When rock-salt GeC [Fm-3m] is calculated with GFN1-xTB (tight binding), the volume is 10.6 Å³/atom.
We ran PET-OMAD-S (machine-learned potential) on WC-type MoP (under biaxial strain of -2% in the (10-10) plane) and found that its energy difference ΔE with respect to the unstrained lattice is 14.20 meV per atom and its half-trace of the in-plane stress tensor (compression negative) is -8.162 GPa.
When Ag1 Cu3 O2 [R-3m] is calculated with MACE-MPA-0+D3(BJ) (machine-learned potential) (remark: without LO-TO splitting), the highest-frequency Γ mode without LO–TO splitting is 607 cm⁻¹.
We ran DFT-LDA on Mg2 S1 Se1 [R-3m] and found that its theoretical bandgap energy is 1.82 eV.